At the r2SCAN+rVV10 level, the band of the O-H stretch of weakly hydrogen-bonded OH bonded to Si (2 modes per cell) at the reacting site before the step Zn-O-H* + HfCl4 → Zn-O-HfCl3* + HCl (earlier: ZnMe2 binds at O-H and loses Me as CH4, then H2O replaces the grafted group's Me with OH, releasing CH4) on α-cristobalite SiO2(101) slab bearing 4.9 single silanols (≡Si-OH) per square nanometer of surface (1.6 nm² surface cell) (remark: not checked against measurements) shows an infrared intensity (per cell, field normal to the surface) of 35 km/mol.